crystal; case; theory; remark; total in-plane IR intensity per cell (both components added) [km/mol]
hydroxylated α-cristobalite SiO2(101) (single silanols, 4.9 OH/nm²); "band of the bend of OH bonded to Si (mixed with the Si-O stretch of OH bonded to Si; the 3rd highest in wavenumber of 3 such; one mode per cell) at the reacting site after the step O-H* + SiMe2(NMe2)2 → O-SiMe(NMe2)2* + CH4, cell covering 1.6 square nanometres"; PBEsol; "not checked against measurements; the product may have lower forms; rough, from few k-points"; 250